Compound, Symmetry, Case, Functional, Remark, Result
H-covered Ge(001)-2×1, -, "reaction BH3(g) + H* → BH2* + H2(g) (exchange with a surface group; the two bonds swap partners) at a surface Ge atom, 2.56 nm² cell", RPBE//r2SCAN+rVV10, not checked against measurements, ΔE_rxn from the separated reactants to the separated products 0.02 eV
amorphous Al₂O₃ surface carrying 7.2 × 10¹⁴ OH/cm², -, "band of the symmetric C-H stretch of CH3 bonded to Si (3 modes per cell) at the reacting site after the step O-H* + SiMe3(NMe2) → O-SiMe3* + HNMe2, supercell cross-section 1.1 nm²", r2SCAN+rVV10, "such values missed their lab check in r2SCAN+rVV10; one small patch, and a learned potential made the glass; the product may have lower forms", harmonic vibrational frequency (intensity-weighted average) 3002 cm^-1; anharmonicity-corrected wavenumber (Morse model) 2874 cm^-1; harmonic wavenumber after deuteration (H → D) 2156 cm^-1
aluminum nitride, "P6₃mc, no. 186", "phosphorus on a nitrogen site at an I2-type (0001) stacking fault, net charge 0 e", r2SCAN, not checked against measurements, "ΔE_seg (site adjacent to the fault plane, nearest position, negative = segregation favored) -0.280 eV; change in fault energy per 1% of sites, estimated for a dilute random solid solution -2.0 mJ/m²"
"polar orthorhombic (Pca21) Hf0.5Zr0.5O2 with Y on 3.12% of the cation sites, Gd on 3.12% of the cation sites and compensating vacancies on 1.56% of the O sites", -, "stress-free, one quasi-random Hf15Zr15YGdO63 cell, uniform polarization reversal with the polar and spacer layers swapping roles", LDA, the same calculation in r2SCAN+rVV10 missed its lab check; real films switch at far lower fields, "intrinsic coercive field for forward switching, from the steepest slope of the energy path 9.7 MV/cm; intrinsic coercive field from the maximum slope of the switching path, backward 7.5 MV/cm"
CH₂-bridged OSG (SiCOH) with CH₂ at 25% of the bridging sites (modeled as Si₃₂C₁₆O₄₈H₃₂), -, "one HCl molecule, static geometry at the minimum-energy site of one simulation cell, centre 3.13 Å from the closest atom of the guest-free glass, closest contact H···O = 1.82 Å", r2SCAN+rVV10, the glass is a bond-switching model, sum of the net Bader charges of the molecule's atoms -0.04 e; intramolecular bond length 1.307 Å; maximum displacement magnitude among the glass matrix atoms 0.04 Å; deformation energy of the glass 0.03 eV
planar-constrained hexagonal h-GaN with 4.17% of the cations replaced by B, -, "on a wurtzite-phase (0001) template at -2% epitaxial strain, single quasirandom Ga₄₆B₂N₄₈ supercell", r2SCAN+rVV10, not checked against measurements, energy relative to the wz film 629.4 meV per formula unit
Pd at the Σ9 (114)[1-10] symmetric tilt grain boundary in bcc Mo, -, "substituting on the most open Mo site, one solute atom per 0.84 nm²", r2SCAN, this method missed its lab check, segregation energy relative to a substitutional site in bulk Mo (negative = favorable segregation) -1.03 eV
the reaction Co(iPr-amd)* → Co* + iPr-amd* on Co/Si-terminated CoSi2(110), -, "iPr-amd: N,N'-diisopropylacetamidinate", optB88-vdW//rev-vdW-DF2, the same calculation in rev-vdW-DF2 missed its lab check, reaction barrier measured from the adsorbed reactant 0.40 eV
HfO₂ on SiO₂/Si(110), -, "Si atom (bonded to 4 O at 1.60 to 1.64 Å; 4.0 Å from the defect's centre; 1.4 Å into the amorphous SiO2 from the Si/SiO2 interface at the channel's upper face) at a Si dangling bond (backed by three Si, a centre of the Pb family) (charge 0; spin moment 1 μB; 0.9 Å into the Si from the Si/SiO2 interface at the channel's upper face) in a stack", PBEsol ΔSCF on HSE06 geometries, atoms' shifts narrowly missed their lab check; one small model of the interface; the mean of any spin-split line; the frozen core made Si's shifts 12% too large in test molecules, Si 2p core-level shift relative to the same atom in the defect-free structure 0.05 eV
the gas-phase reaction SnF3(OH) → SnF3 + OH, -, -, a collision-limit estimate on PBE0-D3(BJ), not checked against measurements, common logarithm of an upper bound on the high-pressure-limit rate constant in s⁻¹ at 200 °C -20.5; common logarithm of an upper bound on the high-pressure-limit rate constant in s⁻¹ at 300 °C -13.9; common logarithm of an upper bound on the high-pressure-limit rate constant in s⁻¹ at 400 °C -9.2
zinc-blende SiGe, -, "vacancy–P defect pair (v_Si–P_Ge), alloy with ordered site occupancies, energetically preferred defect structure taken separately for each charge", HSE06, it may have changed its form; a charge isn't stable at this strain; not checked against measurements, "formation energy relative to the unstrained crystal at +2% biaxial strain in the (001) plane, most stable orientation, defect charge +1, Fermi energy at the valence band edge 237 meV"
the gas-phase dissociative ionization e⁻ + SeMe(SMe) → SeMe + SMe⁺ + 2 e⁻, -, -, PBE0-D3(BJ)//ωB97X-D3(BJ), not checked against measurements, reaction threshold energy from thermochemistry at 0 K 11.51 eV
"amorphous mixed oxide of indium, gallium and zinc in the atomic proportions 2:3:1", -, "O atom (bonded to 2 In, 1 Ga and 1 Zn at 1.96 to 2.48 Å), undefected host, quenched structure no. 2", r2SCAN, such values missed their lab check; a learned potential made the glass, ¹⁷O quadrupolar coupling constant C_Q 3.66 MHz; EFG asymmetry parameter η 0.86
IGZO, "P2/m, no. 10", "Li–Hf defect pair (Li_Zn–Hf_In), ordered Ga/Zn rows, defect charge 0, site: In, nearest neighbors: 6 × O at 2.17–2.23 Å", r2SCAN, -, Bader charge on a single Ga atom at 4.5 Å from the defect centre 1.93 e; Bader charge on a single Zn atom at 4.5 Å from the defect centre 1.34 e; Bader charge on a single O atom at 5.9 Å from the defect centre -1.31 e
amorphous Ga-Zn oxide (Ga:Zn = 2:1), -, "O atom (bonded to 2 Ga and 1 Zn at 1.81 to 1.93 Å), defect-free, quenched sample 2", LAK on r2SCAN geometries, such values missed their lab check; a learned potential made the glass, ¹⁷O quadrupolar coupling constant C_Q 5.41 MHz
the gas-phase ion-pair formation e⁻ + MoO2Cl2(NHMe2) → MoO2Cl(NHMe2)⁺ + Cl⁻ + e⁻, -, -, r2SCAN-D4//ωB97X-D3(BJ), not checked against measurements, reaction threshold energy from thermochemistry at 0 K 7.00 eV
4H-silicon carbide, "P6₃mc, no. 186", "Si vacancy defect, 4H polytype, charge -1, spin 3/2, on the hexagonal site of Si, about C3v symmetry, nucleus: C with 4 Si at 1.88 to 1.91 Å, 2.96 Å from the atom with the most spin, mean of 6 alike", PBEsol on HSE06 geometries, -, isotropic ¹³C hyperfine coupling constant 3.99 MHz; axial component b of the carbon-13 hyperfine tensor (A∥ = a + 2b) 1.49 MHz; spin-up minus spin-down electron count in the atom's Voronoi cell 0.041 electrons
uncovered (110) face of tungsten, -, "C atom (bonded to H, O and 2 C) of intact adsorbed iPrOH, adsorbate coverage of 0.88 per nm²", RPBE ΔSCF on r2SCAN+rVV10 geometries, "its lab check passed, but had no case like this", "C 1s BE (vs. EF, one-point calibration to experiment) 286.79 eV"
"hydroxyl-terminated MgO(111) slab with 13.1 bridging OH per nm², modified by substituting Cl for 6.6 OH per nm²", -, 0.92 nm^2 surface supercell, rev-vdW-DF2//r2SCAN+rVV10, -, ΔE_vac vs. the unmodified surface (referenced to the potential deep in the slab) 3.56 eV
a-Al₂SiO₅, -, "one He atom, bottleneck of one cell, ring = 2 Al + 3 Si + 5 O, d(bottleneck center–nearest atom) = 1.67 Å in the unperturbed host, guest–host d_min = 2.08 Å for He···O", r2SCAN+rVV10, a learned potential made the glass, diffusion jump length λ 5.3 Å; greatest start-to-end displacement of an atom of the glass matrix in the activated hop 0.2 Å; Em of that single hop from its higher-energy site (coarser settings) 0.83 eV; ETS − E(deeper site) for that single hop at coarser settings 0.88 eV
the gas-phase dissociation Zn(SiCl3)Cl⁺ → ZnCl⁺ + SiCl3, -, -, ωB97M-V//ωB97X-D3(BJ), not checked against measurements, ΔE_diss(0 K) 2.04 eV
"3-atom Ir cluster on hydroxylated monoclinic HfO2(-111), with 2.3 terminal OH and 2.3 bridging OH per nm²", -, "most stable isomer identified, with any surface reaction", rev-vdW-DF2, "the same calculation in r2SCAN+rVV10 missed its lab check; may include a change of the surface itself; it reacts with the surface, and a lower structure may well be missing", "per-atom dissociation energy of the supported cluster into isolated adatoms 1.12 eV; ΔE per atom relative to bulk metal 2.87 eV; cohesive energy per atom of the adsorbed cluster, including its bonding to the surface, vs. free atoms (positive = bound) 4.84 eV"
interstitial Na in a-SiCN:H with 39 at.% H, -, "defect charge +1, EF at mid-gap, mean over cells (lowest-energy site in each)", r2SCAN+rVV10 on r2SCAN geometries, not checked against measurements; the glass is a bond-switching model; the glass settled further in some cells, E_sol vs. bulk Na -0.48 eV; solution energy referenced to the isolated Na atom -1.61 eV
"dissociative (e,2e) reaction of gas-phase H₃PO₃ leading to atomic H and rearranged HOPHO₂⁺", -, parent molecule: phosphonic acid, B2GP-PLYP-D3(BJ)//ωB97X-D3(BJ), not checked against measurements, reaction threshold energy from thermochemistry at 0 K 11.92 eV
single water molecule incorporated molecularly or as two hydroxyl groups in amorphous indium gallium zinc oxide (In:Ga:Zn = 4:1:1), -, "at a site beside a void where it rests at charge 0 as two hydroxyls, with O bonded to Ga at 2.04 Å, In at 2.34 Å, In at 2.38 Å, and O bonded to In at 2.21 Å, In at 2.24 Å, In at 2.28 Å", DD-PBE0, "a learned potential made the glass; not checked against measurements, and a related check on crystals missed; one site in one model", dissociation energy ΔE_diss (intact molecule → two hydroxyls) -0.70 eV
wurtzite GaN with Sc on 41.7% of the cation sites, -, "(0001) film at -3% biaxial strain, one quasi-random Ga28Sc20N48 cell, lowest unconstrained path found for polarization reversal in 48 formula units", HSE06 on r2SCAN+rVV10 geometries, -, calculated electronic band gap (at the transition state) 3.64 eV
scission of surface-bound SiI₂CH₂CHCH₂ into surface-bound CH₂CHCH₂ and SiI₂ on the Co/Si termination of CoSi(100), -, -, harmonic transition-state theory on RPBE//rev-vdW-DF2, "a pose with a barely broken bond is lower; close to its periodic image, so may depend on the cell's size", log10 of the rate constant of the forward reaction in s⁻¹ at 200 °C 4.7; log10 of the rate constant of the forward reaction in s⁻¹ at 300 °C 6.1; log10 of the rate constant of the forward reaction in s⁻¹ at 400 °C 7.1
gas-phase reaction AlHMe2 → AlHMe + Me, -, -, PBE0-D3(BJ), -, "R(Al-C_LG) in the reactant, LG = leaving group 1.954 Å; sum of Wiberg-Mayer bond orders to the leaving ligand 0.84; inverse compliance constant of the breaking bond 229 N/m; q_Bader(leaving ligand) in the reactant -0.76 e; ΔE_elec for dissociation into unrelaxed fragments 385 kJ/mol"
L12 Al3Sc, Pm-3m, P on Al's site, r2SCAN, not checked against measurements, "P_min, lowest principal value of the elastic dipole tensor Pij (P > 0 for expansion) -3.3 eV; second-largest principal component of the elastic dipole tensor (positive if the defect expands the lattice) -3.3 eV; highest principal component of the elastic dipole tensor, P_max (positive for expansion of the host) 1.4 eV"
the gas-phase dissociative ionization e⁻ + SiCpCl3 → SiCl3 + Cp⁺ + 2 e⁻, -, -, PBE0-D3(BJ)//ωB97X-D3(BJ), not checked against measurements, reaction threshold energy from thermochemistry at 0 K 11.30 eV
single Ni atom on freestanding 1H-WSe₂ monolayer with two adjacent Se vacancies in the top Se layer, -, -, HSE06+rVV10 on r2SCAN+rVV10 geometries, the same calculation in r2SCAN+rVV10 missed its lab check, "maximum binding energy over all sites, relative to the free atom (positive = bound) 3.63 eV; ETS − E_free atom for penetration through the sheet -0.39 eV; most favorable site energy, adatom on the perfect sheet as reference -1.84 eV; ΔETS for passing through the sheet (ref. adatom on pristine sheet) 1.39 eV"
interstitial H in amorphous In-Ga oxide (In:Ga = 1:2), -, "mean over samples, Fermi level at the conduction band minimum, against ½H2", HSE06, a learned potential made the glass; not checked against measurements, formation energy of the most favorable site in the +1 charge state -0.85 eV; formation energy at the most stable site in charge state -1 (hydride only at charge -1) 0.61 eV